Calculated properties

With DFT-r2SCAN, we obtain for Mg₇Zn₂In₂ (#12) an electron occupation of the 3d subshell per zinc atom of 10, a DOS-weighted average of E − EF over occupied Zn 3d states of -7.65 eV, an electron occupation of the 5s subshell per indium atom of 1.6, a DOS-weighted average of E − EF over occupied In 5s states of -5.57 eV, an electron occupation of the 5p subshell per indium atom of 3.2 and a DOS-weighted average of E − EF over occupied In 5p states of -2.96 eV.
Calculations on Cs₃LaBi₂Te₆ (#12) with r²SCAN+rVV10 yield an electron occupation of the 5p subshell per cesium atom of 6.0, an occupied Cs 5p band center relative to the valence band maximum of -8.32 eV, an electron occupation of the 5d subshell per lanthanum atom of 1.8, an electron occupation of the 4f subshell per lanthanum atom of 0.2, an occupied La 4f band center relative to the valence band maximum of -0.46 eV and an electron occupation of the 6s subshell per bismuth atom of 2.0.
Calculations on ZrFe₄Ge₂ (#58) with DFT-r2SCAN yield an electron occupation of the 4p subshell per germanium atom of 3.4 and a DOS-weighted average of E − EF over occupied Ge 4p states of -3.87 eV.
Calculations on Ba₃IrPt (#166) with r²SCAN+rVV10 yield an electron occupation of the 5p subshell per barium atom of 6.0, a DOS-weighted average of E − EF over occupied Ba 5p states of -13.96 eV, an electron occupation of the 5d subshell per iridium atom of 8.2, a DOS-weighted average of E − EF over occupied Ir 5d states of -2.57 eV, an electron occupation of the 5d subshell per platinum atom of 9.5 and a DOS-weighted average of E − EF over occupied Pt 5d states of -3.00 eV.